First-principles data

HSE06@PBE predicts that HgZnGa4S8 in C2 (at 3 gigapascals) has a calculated band gap of 2.75 eV.